Simulation summary

With HSE, we obtain for Ag2ReCl6 (space group R-3) a theoretical direct band gap of 2.68 eV. Calculations on MgLi2S2 (space group Cm) with r²SCAN yield a theoretical direct band gap of 4.02 eV. With r2SCAN+U, we obtain for VLaO3 (space group Imma) a theoretical direct band gap of 1.28 eV. With r²SCAN, we obtain for AlAsO4 (space group P2/c) a theoretical direct band gap of 3.46 eV. With HSE06+D3, we obtain for Cu2BI5 (space group P1) (NSP calculation) a theoretical direct band gap of 3.40 eV and a theoretical density of 5.62 g/cm³. Calculations on SnTe2S6 (space group P-3) (NSP calculation) with GGA-PBE yield a theoretical direct band gap of 1.76 eV. With HSE, we obtain for Mo2TlF7 (space group I4/mmm) a theoretical direct band gap of 3.44 eV. With GGA-PBE, we obtain for Tm2S3 (space group R-3c) (remark: 4f levels left out) a theoretical direct band gap of 2.79 eV. Calculations on PbNaI3 (space group R3c) with HSE yield a theoretical direct band gap of 2.98 eV. Calculations on Au3Na2RbSb2 (space group R-3m) with HSE yield a theoretical direct band gap of 0.70 eV. As measured, TaLuO4 (phase not stated) has a density of 9.75 g/cm³. With HSE, we obtain for TaLuO4 (space group P2/c) a theoretical direct band gap of 6.17 eV, a theoretical density of 9.41 g/cm³ and a formation energy with respect to competing phases of -60 meV/atom. With HSE, we obtain for Sn2Ge5Te2I10 (space group P-3m1) a theoretical direct band gap of 1.27 eV.